{"formula": "Sc5AgSe8", "sg": "I-4, No. 82", "xc": "HSE06 hybrid DFT", "calculated smallest direct gap [eV]": 1.505, "hole mass (harmonic mean over directions) [m_e]": 0.811}
{"formula": "AlB2-type CrB2", "xc": "HSE06 hybrid DFT", "net magnetic moment [μB per atom]": 0.78}